Calculated properties

| Compound | System | Functional | Remark | Result |
|---|---|---|---|---|
| bare Ru(0001) slab | reaction [C2H5O]* + Hf(OtBu)4 → OtBu* + [C2H5O]Hf(OtBu)3 (Hf(OtBu)4 = tetrakis(tert-butoxo)hafnium) at a full inhibitor layer of ethanol (bound by EtOH → C2H5O* + ½ H2; 5.7 per nm²), less one molecule per cell,, supercell area 1.57 nm², p_gas = 10 Pa | transition-state theory on r²SCAN+rVV10 | not checked against measurements; an unconfirmed saddle; with estimated vibrations | log10 of the prefactor of the reaction from the adsorbed state in s⁻¹ at 250 °C 11.8; log10 k_fwd (k_fwd in s⁻¹, adsorbed reactant) at 250 °C -3.2 |
| layer of adsorbed CHC on β-Mo2N(001) with mixed Mo/N termination | slab area 1.08 × 10⁻¹⁴ cm² per cell | r²SCAN+rVV10//rev-vdW-DF2 | not checked against measurements; the surface itself rearranges; the program warned about an electronic state | integral formation energy per adsorbate at 11.1 nm⁻², CH4(g)/H2(g) references 3.63 eV; integral formation energy per adsorbate at 12.0 nm⁻², CH4(g)/H2(g) references 3.73 eV |